Calculations on polar Pca2₁ HfO2 with cation-site fractions of 6.25% Y and 3.12% W (zero pressure, single Hf29Y2WO64 SQS realization, uniform (no nucleation or domain walls) switching via Pbcm with through-plane O displacement past the cations) with DFT (r2SCAN) (remark: the same calculation in r2SCAN+rVV10 missed its lab check; real films switch at far lower fields) yield an Ec,int from the path's maximum slope, forward direction of 19.0 MV/cm and an intrinsic coercive field for backward switching, from the steepest slope of the energy path of 19.0 MV/cm.
With DFT (LDA), we obtain for wurtzite Al0.75Sc0.25N co-doped with Ti on 8.33% of cation sites and C on 8.33% of anion sites (zero stress, single Al32Sc12Ti4C4N44 SQS, homogeneous polarization switching via the nonpolar h-BN-like phase) (remark: the same calculation in r2SCAN+rVV10 missed its lab check; real films switch at far lower fields) an Ec,int from the path's maximum slope, forward direction of 8.7 MV/cm and an intrinsic coercive field for backward switching, from the steepest slope of the energy path of 5.7 MV/cm.
Calculations on polar Pca2₁ HfO2 with cation-site Gd and anion-site F fractions of 12.5% and 6.25% respectively (zero pressure, single Hf28Gd4O60F4 SQS realization, uniform (no nucleation or domain walls) switching via Pbcm with through-plane O displacement past the cations) with DFT (LDA) (remark: the same calculation in r2SCAN+rVV10 missed its lab check; real films switch at far lower fields) yield an Ec,int from the path's maximum slope, forward direction of 18.6 MV/cm and an intrinsic coercive field for backward switching, from the steepest slope of the energy path of 17.9 MV/cm.
Calculations on wz-ZnO with Zr and compensating vacancies on 4.17% and 4.17% of the cation lattice sites, respectively (zero stress, single Zn44Zr2O48 SQS, homogeneous polarization switching via the nonpolar h-BN-like phase) with DFT (r2SCAN) (remark: the same calculation in r2SCAN+rVV10 missed its lab check; real films switch at far lower fields) yield an Ec,int from the path's maximum slope, forward direction of 13.3 MV/cm and an intrinsic coercive field for backward switching, from the steepest slope of the energy path of 12.8 MV/cm.
With r²SCAN+rVV10, we obtain for wurtzite-type GaN with calcium substituted on 8.33% and titanium on 8.33% of the cation sites ((0001) thin film, in-plane biaxial strain +2%, one Ga40Ca4Ti4N48 quasirandom supercell, homogeneous ferroelectric switching along the path through the planar h-BN-like configuration) (remark: this method missed its lab check; real films switch at far lower fields) an Ec,int from the path's maximum slope, forward direction of 28.7 MV/cm and an intrinsic coercive field for backward switching, from the steepest slope of the energy path of 27.4 MV/cm.